DFT results

When B11 TiCu is calculated with LDA, the DOS within ~0.2 eV of E_F is 0.600 states/eV per atom and the average Fermi velocity is 3.856 10⁵ m/s.
When Zr substituting for Sc (site 2 of 2) in Sc2GaAlO6 (R3) (1 in 8) is calculated with r2SCAN, the net magnetic moment of the simulation cell (spin only) is 0.926 μ_B and the maximum site-projected spin moment is 0.245 μ_B.
When germanium replacing indium (Ge_In) in InGa2AlO6 (No. 146) (1 out of 4) is calculated with PBEsol, the lattice parameter along the a axis is 5.067 Å, the unit-cell edge length c is 13.62 Å, the average bond length at the dopant site (6 nearest neighbors) is 2.083 Å and the change in average atomic volume is -0.546 %.
When HfZrO4 (No. 7) is calculated with rev-vdW-DF2 (remark: doubtful: it includes the strain energy of another functional's geometry), the formation energy per atom is -3.73 eV/atom.
When zinc replacing cobalt (Zn_Co) in Co2Pd (No. 164) (25% Zn doping) is calculated with PBE, the lattice parameter along the a axis is 2.670 Å, the unit-cell edge length c is 6.331 Å, the average bond length at the dopant site (12 nearest neighbors) is 2.652 Å and the change in average atomic volume is 3.611 %.
When the (010) surface of InSn (C2/m) (8.5 Å film) is calculated with PET-OMAD-S (machine-learned potential) (remark: doubtful), the specific surface energy is 0.48 J m-2.
When InBP2 (R3m) is calculated with MACE-MPA-0 (machine-learned potential) (remark: without LO-TO splitting), the ω_max(Γ) is 595 cm^-1.
We ran PBE on TaNb2V3N6 (No. 38) (remark: doubtful: it includes the strain energy of another functional's geometry) and found that its alloy formation enthalpy from the P-62m parent compounds TaNb5N6 and TaV5N6 is 11.12 meV atom⁻¹.